Calculated properties

a-InGaZnO<sub>4</sub> (6.9 OH/nm²), surface Ga atom (bonded to 4 O, and to N of the adsorbate; 0.8 Å below the adsorbate-free surface's top heavy atom) beside intact adsorbed Hf(NMe2)4, 0.86 nm⁻² coverage / HSE06 ΔSCF on r²SCAN+rVV10 geometries (remark: its lab check passed, but had no case like this; one small patch, and a learned potential made the glass; the surface is metastable, as it has a lower form; its calibration, in a metal, may not carry over) / Ga 2p3/2 core-level binding energy (CLBE, from the surface's pre-adsorption vacuum level, aligned to one measured peak): 1121.89 eV
bare W(110), reaction Mo(NtBu)2(NMe2)2 → Mo(NtBu)(NMe2)2* + NtBu* (Mo(NtBu)2(NMe2)2 = bis(tert-butylimido)bis(dimethylamido)molybdenum) at a full inhibitor layer of pyridine (bound by pyridine → C5H4N* + ½ H2; 4.7 per nm²), less one molecule per cell,, 1.48 nm² cell, gas at 10 Pa / transition-state theory on optB88-vdW//r²SCAN+rVV10 (remark: not checked against measurements; from a constrained structure, not a true saddle; the inhibitors move aside, over an unknown barrier; with estimated vibrations) / log10 of the surface reaction rate constant relative to the adsorbed state, k in s⁻¹, T = 250 °C: -41.4
clean Ru(0001), H2 adsorbed on a full inhibitor layer of trimethoxy(propyl)silane (bound by Si(nPr)(OMe)3 → SiC6H15O3* + ½ H2; 1.9 per nm²), 1.57 nm² surface unit cell / r²SCAN+rVV10 (remark: this method missed its lab check on layers' densities and losses; the adsorbed molecule has a nearly broken bond; the reference surface relaxed to a lower form) / energy of molecular adsorption, with negative values meaning bound: -0.39 eV
wurtzite GaN (space group P63mc), vacancy of Ga next to interstitial H, charge -1, C1 but nearly Cs symmetry, local vibrational mode: the highest of 4, mainly a stretch of N-H / r2SCAN / single-mode anharmonic fundamental ν<sub>01</sub>: 3107 cm⁻¹ / first-overtone band position including anharmonicity: 6037 cm⁻¹ / anharmonic fundamental frequency with H replaced by D: 2305 cm⁻¹ / anharmonic H/D frequency ratio: 1.348 / relative anharmonic shift from the harmonic wavenumber: -5.2 %
amorphous SiO2 with 4.1 OH per nm², carrying the product of Ru(chd)(CO)3 → Ru(chd)(CO)2* + CO, reaction Ru(chd)(CO)2* + H2 → Ru(chd)(CO)2(H2) (which leaves the surface), 1.45 nm² periodic slab, gas held at 10 Pa / transition-state theory on HSE06-D3(BJ)//r²SCAN+rVV10 (remark: not checked against measurements; a higher saddle may lie on the way; one patch of a glass that a learned potential made; the precursor's own reaction is doubtful; the slab has a lower form) / Arrhenius activation energy for reaction from the adsorbed state (250 °C): 0.21 eV / log10 of the surface reaction rate constant relative to the adsorbed state, k in s⁻¹, T = 250 °C: 9.6 / log k<sub>b</sub> (base 10, backward reaction, s⁻¹) at 250 °C: 9.1 / log10 γ (γ = reaction probability per collision) at 250 °C: -3.0
InP (F-43m) at a substitutional Cd doping level of 6.1×10²⁰ cm⁻³ (In-site dopant fraction x = 3.12%), neutral dopant repeated periodically, cell clamped at the dopant-free r2SCAN+rVV10 lattice, SO coupling ignored / HSE06 on r²SCAN geometries (remark: this method missed its lab check) / blue shift of the absorption edge: 0.297 eV / optical effective mass of holes m*<sub>opt</sub>: 0.497 m_0 / bare free-carrier plasmon energy: 1.30 eV
gaseous Rh(O2CH)2, name: bis(formato)rhodium / CCSD(T)//ωB97X-D3(BJ) (remark: not checked against measurements; a ground state's spin is unsure) / adiabatic IE: 9.21 eV
the gas-phase ligand exchange Ir(MeCp)(chd) + AlCl3 → Ir(chd)Cl + Al(MeCp)Cl2, chd: 1,3-cyclohexadiene / ωB97X-D3(BJ) / r(Ir–C) of the reacting bond in the first reactant: 2.18 Å / Mayer bond index for the Ir-C bond that reacts in the first reactant: 2.12 / Ir partial charge in the first reactant (Hirshfeld scheme): 0.15 e / Al–Cl bond length (reacting bond, second reactant): 2.07 Å / Mayer bond order of the second reactant's reacting aluminum–chlorine bond: 1.27 / Hirshfeld charge of the aluminum atom in the second reactant: 0.54 e